First-principles data

formula & system & functional & remark & quadrupole coupling C_Q of ¹⁷O [MHz] & field-gradient asymmetry η \\
\hline
InGaZnO₄ (amorphous) & O atom (bonded to 2 In, 1 Ga and 1 Zn at 1.89 to 2.27 Å), defect-free, quenched sample 7 & r²SCAN & such values missed their lab check; a learned potential made the glass & -1.64 & 0.49 \\